Task: estimate the r2SCAN+rVV10 result for AgIn4AlSe8 (P-42m, #111).
Answer: ΔEf -0.68 eV atom⁻¹

Q: What does GGA-PBEsol give for LiPd7As2 (I4/mmm)?
A: The ΔEf is -0.36 eV atom⁻¹.

Q: What does r2SCAN meta-GGA give for Al35MoN36 (P3m1, #156)?
A: The ΔEf is -1.55 eV atom⁻¹.

Task: estimate the r2SCAN+rVV10 result for Ca35PtN12Te18 (P1, #1).
Answer: ΔEf -1.52 eV atom⁻¹